DFT results

compound & space group & system & functional & remark & result \\
\hline
Sr2Al7Si & P-4m2 & - & HSE12s & - & N(E) within ~0.4 eV of E$_F$ 0.250 states/eV per atom \\
Ca4MoW2SeO16 & P2 & - & GGA-PBEsol & - & formation energy -2.44 eV atom⁻¹ \\
Sn$_2$Ta(010) surface & Fddd & 4.9 Å thick film & GGA-PBEsol & - & work function 4.14 eV \\
AlGa$_5$Sb$_6$ & Pmm2 & In$_{Al}$, 1/4 substitution & r²SCAN & - & calculated widest band gap in the vicinity of the Fermi level 0.537 eV; calculated ε(lowest unoccupied) − ε(highest occupied) 0.537 eV \\
β-F$_6$Na$_2$Th & - & - & r²SCAN & - & calculated widest band gap in the vicinity of the Fermi level 7.348 eV; calculated ε(lowest unoccupied) − ε(highest occupied) 7.348 eV \\
SrHI (strontium hydride iodide) & - & S$_{I}$ in a sheet, 1/8 substitution & GGA-PBEsol & doubtful: two programs disagree under PBEsol & largest on-site spin moment 0.501 μB \\
CoF$_6$MgSn & P312 & - & PBEsol+DMFT & - & calculated bandgap energy 5.22 eV \\
CoPt & - & (10$\bar{1}$0)-cut slab, around 9 angstroms thick, outermost platinum swapped out for palladium & HSE06 & - & net magnetic moment μ 1.22 Bohr magnetons per atom \\
CrIr$_4$ & - & (110)-cut slab, parent-cubic {210} orientation, with a thickness of about 8 Å & HSE06 & - & N(E) within ~0.2 eV of E$_F$ 0.650 states/eV per atom; spin polarization near the Fermi level 24.71 %; largest on-site spin moment 3.013 μB \\
Be$_2$Hf & P6/mmm & Li$_{Be}$, 1/24 substitution & GGA-PBEsol & - & ΔE$_{sub}$ 1.73 eV \\
Hf4PtAu7Al4 & Imm2 & middle pair & r²SCAN & - & shortest Pt–Pt distance 4.627 Å \\
Co$_2$PdTi$_2$(101) surface & P4/mbm & 6.6 Å thick film & GGA-PBEsol & - & calculated bandgap energy 0.00 eV \\
Al$_6$Co$_2$Ni$_3$Pt & - & (100)-cut slab, thickness ≈ 12 Å, indexed as {102} in the underlying tetragonal cell & GGA-PBEsol & - & a-axis lattice constant 2.912 Å; b 8.141 Å; mean nearest-neighbour distance 2.450 Å; thickness between the outermost atoms 10.60 Å \\
Au$_3$Y$_4$Zn & P4/mmm & Ni$_{Zn}$, 1/4 substitution & r²SCAN & - & N(E) within ~0.4 eV of E$_F$ 0.581 states/eV per atom \\
LiScRhSb & F-43m & neutral Sb vacancy, 64-atom cell, from the pure elements & r2SCAN+D3(BJ) & doubtful & energy of formation 4.88 eV \\
AlPdTiZn(110) surface & F$\bar{4}$3m & 4.4 Å thick film & r²SCAN & - & mean nearest-neighbour distance 2.559 Å; film thickness measured between the outermost atomic centers 2.988 Å; minimum interatomic distance 2.466 Å \\